Q: What does HSE06 on r2SCAN geometries give for a Zn atom (with a share of the trapped electrons; neighbours O at 1.87, 2.19 and 2.22 Å; nearest metal In at 2.46 Å; 2.41 Å from the defect) at an O vacancy holding one H (charge -1; as H on metal; the missing O was bonded to 1 In, 1 Ga and 2 Zn; nearest metals In at 1.9 Å, Ga at 1.9 Å, Zn at 2.4 Å, Zn at 2.4 Å and Zn at 3.4 Å) in amorphous indium gallium zinc oxide with an atomic ratio of In:Ga:Zn = 2:1:3 (remark: such values missed their lab check; a learned potential made the glass; it may ionize in a larger cell; metals trap two of the electrons, and in HSE06 such forms are almost never as stable as charge +1)?
A: The ⁶⁷Zn quadrupole coupling C_Q (eQV_zz/h) is -40.4 MHz and the electric field gradient asymmetry parameter is 0.09.